Simulation summary

MAX-phase Zr<sub>2</sub>InN, +2% biaxial strain parallel to (11-20), zero out-of-plane strain
functional: DFT-PBEsol
remark: without LO-TO splitting
highest-frequency Γ mode without LO–TO splitting: 514 cm-1

Ti<sub>3</sub>InB (Pm-3m)
functional: DFT-HSE06
remark: without LO-TO splitting
highest-frequency Γ mode without LO–TO splitting: 700 cm-1

Pt<sub>5</sub>GaP (P4/mmm), -4.5% [110] uniaxial strain
functional: HSEsol
remark: without LO-TO splitting
highest-frequency Γ mode without LO–TO splitting: 393 cm-1

Sc2RhNi (P4/mmm)
functional: DFT-HSE06
remark: without LO-TO splitting
highest-frequency Γ mode without LO–TO splitting: 319 cm-1

Na<sub>2</sub>O (Pnma)
functional: DFT-PBEsol
remark: without LO-TO splitting
highest-frequency Γ mode without LO–TO splitting: 386 cm-1

CaZnSn (P4/nmm)
functional: DFT-PBEsol
remark: without LO-TO splitting
highest-frequency Γ mode without LO–TO splitting: 192 cm-1

Al<sub>5</sub>Y (P4/mmm)
functional: MACE-MPA-0 (machine-learned potential)
remark: without LO-TO splitting
highest-frequency Γ mode without LO–TO splitting: 310 cm-1

RbAlPH (P6<sub>3</sub>mc)
functional: DFT-PBEsol
remark: without LO-TO splitting
highest-frequency Γ mode without LO–TO splitting: 1658 cm-1